Within GGA-PBEsol, SnMgGe2N4 (#8) (+1.2% biaxial strain in the (001) plane) is found to have a cell parameter a of 9.037 Å, a b lattice parameter of 5.642 Å, a cell length c of 5.113 Å, a theoretical density of 5.275 g cm⁻³, a mean NN distance of 1.914 Å and a minimum first-shell distance around N of 1.816 Å.

Within SevenNet-0+D3(BJ) (machine-learned potential), GeSi2O6 (#5) is found to have a volume per atom of 13.0 Å³ per atom.

Within GGA-PBE, WGeSi (#38) (-1% uniaxial strain along [010]) (remark: doubtful) is found to have a N(E) within ~0.4 eV of EF of 0.206 states/eV per atom.

Within GGA-PBE, ordered Cd0.5Zn0.5S0.5Se0.5 (#160) (on the lattice of HgZnSSe) is found to have a bulk modulus of 51 GPa.